First-principles data

Task: estimate the rev-vdW-DF2//r²SCAN+rVV10 result for the reaction Si(SiH3)4(g) + H* → Si(SiH3)3* + SiH4(g) (exchange with a surface group; the two bonds swap partners) at a surface Ge atom on H-covered Ge(110) (1.36 nm² cell) (remark: not checked against measurements).
Answer: adsorption energy before reaction (negative if bound) -0.37 eV and reaction energy (from the separated reactants to the separated products) -0.45 eV

Q: What does GGA-PBEsol give for interfacial diffusion of Pd along the Ti-terminated Cu(111)–TiN(111) coincidence boundary (surface cell ratio 4:3, misorientation 30°, ε1 = -2.4% and ε2 = -2.4% in TiN) (remark: the same calculation in r2SCAN missed its lab check; an idealized interface; may depend on the cell's width)?
A: The energy of the Pd interstitial or interstitialcy above the most stable state of Pd there is 3.34 eV.

Q: What does rev-vdW-DF2 give for Co/Si-terminated CoSi2(110) with one Si atom in the outermost plane replaced by Zr (remark: this method missed its lab check on pure metals)?
A: The substitution energy (Zr taken from solid Zr, Si returned to solid Si) is -0.24 eV and the segregation energy (from the like site 3.8 Å deep, negative if this site is favored) is -0.64 eV.

Task: estimate the r²SCAN+rVV10 result for Pd_4 cluster on the hydroxylated (-111) surface of monoclinic HfO2 with 2.3 nm⁻² terminal OH and 2.3 nm⁻² bridging OH (lowest in energy among the flat-lying isomers).
Answer: shortest Pd-Pd distance within the cluster 2.56 Å, shortest distance to a surface O atom 2.14 Å, net Bader charge on the cluster 0.04 e, net Hirshfeld spin moment on the cluster 0.1 μB and adhesion energy against the free cluster frozen in this shape (positive if bound) 4.21 eV